Computed values

1. BaRh2SnSb [P4/nmm, No. 129]: r2SCAN fractional change in magnetic moment per fractional change in volume 1.91, bulk modulus 92.1 GPa
2. LiInCl4 [C2/m]: HSE06 theoretical band gap E_g 4.56 eV
3. C26H10F2N4Se2 [P-1]: r2SCAN+rVV10 number of electrons in occupied 4p states per Se atom 3.7, occupied Se 4p band center relative to the valence band maximum -3.09 eV, number of electrons in occupied 2p states per F atom 5.2, occupied F 2p band center relative to the valence band maximum -6.96 eV
4. SrCO3 [C2/m]: r2SCAN electron DOS effective mass 0.72 mₑ, N_c at 300 K 1.5e+19 cm⁻³, spacing of the two lowest CBs 0.92 eV, effective mass of holes 2.8 mₑ, m_h* (DOS) 5.3 mₑ, valence band effective density of states N_v at 300 K 3.1e+20 cm⁻³
5. LaHfRh2 [Cmcm, No. 63]: r2SCAN wavelength of the reflectance dip 470 nm, reflectance at the dip minimum 43 %
6. LiBaSF [P4/nmm, No. 129]: r2SCAN magnitude of the Ba quadrupole coupling constant 8.87 MHz, position of the highest-frequency peak in the barium NQR spectrum 4.44 MHz, zz component of the S electric-field-gradient tensor in its principal axis system -0.27 ×10²¹ V/m², S quadrupolar asymmetry parameter η_Q 0.00, magnitude of the S quadrupole coupling constant 0.448 MHz, position of the highest-frequency peak in the sulfur NQR spectrum 0.224 MHz
7. Zr3NbAl12 [P4mm]: r2SCAN Zr 4d projected DOS at the Fermi level (states/eV per Zr atom) 0.54, Nb 4d projected DOS at the Fermi level (states/eV per Nb atom) 0.69, Al 3p projected DOS at the Fermi level (states/eV per Al atom) 0.11
8. double perovskite K2LiInF6: r2SCAN VB1–VB2 splitting 0.00 eV